Formula & Space group & System & Method & Remark & Result \\
\hline
AlCaSr$_{2}$ & P4mm, tetragonal & - & r²SCAN & - & softest optical mode frequency at q = 0 (negative if unstable) 57.52 cm⁻¹ \\
Nb$_{5}$Ni & Cmmm, orthorhombic & biaxial ε$_{∥}$ = +1%, (001) plane & r²SCAN & - & softest optical mode frequency at q = 0 (negative if unstable) 93.69 cm⁻¹ \\
AgMg2AlSe4 & I-42m & - & GGA-PBEsol & - & softest optical mode frequency at q = 0 (negative if unstable) 42.53 cm⁻¹; ε$_{∞}$ (isotropic average) 5.849; Tr(κ$_{L}$)/3 at room temperature 2.440 W/(m·K); basal-plane (⊥ c) lattice thermal conductivity at room temperature 2.472 W/(m·K); κ$_{ph}$ ∥ c at room temperature 2.376 W/(m·K); Tr(κ$_{L}$)/3 at room temperature with zero isotopic mass variance 2.466 W/(m·K) \\
Ag$_{4}$InS$_{8}$Y$_{3}$ & C2/m, monoclinic & - & MACE-MPA-0 (machine-learned potential) & - & softest optical mode frequency at q = 0 (negative if unstable) 21.39 cm⁻¹ \\
FeNbO$_{6}$PbSr & F$\bar{4}$3m, cubic & - & r²SCAN & not the ground state & softest optical mode frequency at q = 0 (negative if unstable) -122.9 cm⁻¹ \\
Bi$_{2}$Sn$_{2}$O$_{7}$ (bismuth stannate) & C2/m, monoclinic & - & GGA-PBEsol & - & softest optical mode frequency at q = 0 (negative if unstable) 53.97 cm⁻¹; ε$_{∞}$ (isotropic average) 5.016; direction-averaged n(0) 2.240 \\
MgHfN2 & P3m1 & - & HSE & - & softest optical mode frequency at q = 0 (negative if unstable) 146.2 cm⁻¹ \\
F$_{5}$K$_{2}$Mo & P4/mmm, tetragonal & - & LDA & not the ground state & softest optical mode frequency at q = 0 (negative if unstable) -35.99 cm⁻¹ \\
CuTi$_{2}$ & I4/mmm, tetragonal & - & MACE-MPA-0 (machine-learned potential) & - & softest optical mode frequency at q = 0 (negative if unstable) 164.5 cm⁻¹ \\
HfZrTiSe6 & P3m1 & - & rVV10 & - & softest optical mode frequency at q = 0 (negative if unstable) 20.25 cm⁻¹ \\
Ag$_{2}$CdSSe$_{3}$Si & Cm, monoclinic & - & SevenNet-0 (machine-learned potential) & - & softest optical mode frequency at q = 0 (negative if unstable) 31.30 cm⁻¹ \\
Mg2Cd2SSe3 & P3m1 & +2% biaxial strain in the (11-20) plane, other dimensions held & r²SCAN & - & softest optical mode frequency at q = 0 (negative if unstable) 33.73 cm⁻¹; ε$_{∞}$ (isotropic average) 5.018; direction-averaged n(0) 2.240 \\
Mg$_{3}$S$_{4}$Zn & Cmmm, orthorhombic & - & GGA-PBEsol & - & softest optical mode frequency at q = 0 (negative if unstable) 85.73 cm⁻¹; Tr(κ$_{L}$)/3 at room temperature 3.274 W/(m·K); Tr(κ$_{L}$)/3 at room temperature with zero isotopic mass variance 3.304 W/(m·K) \\
Cr2Ta2C3 & C2/m & - & HSE & - & softest optical mode frequency at q = 0 (negative if unstable) 139.4 cm⁻¹ \\
GaLaSnY & Amm2, orthorhombic & - & GGA-PBEsol & - & softest optical mode frequency at q = 0 (negative if unstable) 75.86 cm⁻¹; total EPC strength λ 0.386; electronic MFP λ$_{e}$ (T = 300 K) 3.357 nm \\
As$_{3}$In$_{5}$P$_{2}$ & I$\bar{4}$m2, tetragonal & - & MACE-MPA-0 (machine-learned potential) & - & softest optical mode frequency at q = 0 (negative if unstable) 46.41 cm⁻¹ \\